formula, space group, system, theory, remark, result
NiPtFe6, "P4/mmm, no. 123", -, EAM (force field), doubtful: it relaxed to a cell whose proportions differ from the given one's by over 8%, G_VRH 79.44 GPa; Hill Young's modulus E_H 209.6 GPa; C11 338.2 GPa; C12 84.25 GPa; C13 164.7 GPa; C33 234.7 GPa
Be2NaGe2, "P4/nmm, no. 129", -, WC, -, heat of formation 0.03 eV atom⁻¹
HfBaSe2, "R3m, no. 160", -, DFT (PBEsol), -, volume 33.8 Å³/atom
WSSe, -, "two-dimensional crystal, -1.6% equibiaxial in-plane strain", DFT (PBEsol), -, mean nearest-neighbour (NN) spacing 2.434 Å; vertical distance between the top and bottom atoms 3.283 Å; shortest S–X distance (X in the first shell) 2.395 Å; largest S–ligand distance in the first coordination shell 2.395 Å
Ga3InN3Sb, "Pmm2, no. 25", [100] axis strained uniaxially by +1.6%, MACE-MPA-0 (machine-learned potential), -, volume 16.1 Å³/atom
ordered Hg0.8Zn0.2Te, "I-4m2, no. 119", -, Stillinger-Weber (force field), -, G_VRH 15.21 GPa; Hill Young's modulus E_H 40.95 GPa; C11 68.69 GPa; C12 29.17 GPa; C13 35.94 GPa; C33 59.33 GPa
tetragonal NaBH4, "P42/nmc, no. 137", -, DFT (PBEsol), doubtful, volume 8.6 Å³/atom
Al2GaAs3, "Imm2, no. 44", -, DFT (PBEsol), -, minimum optical phonon frequency ω_min at the Γ point (imaginary modes negative) 80.08 1/cm